Simulation summary

formula  system  functional  cation relaxation energy (E$_{relaxed}$ − E$_{neutral}$ geometry) [eV]
gaseous BBr3(NHMe2)  name: tribromo(dimethylamine)boron  ωB97M-V//ωB97X-D3(BJ)  -0.51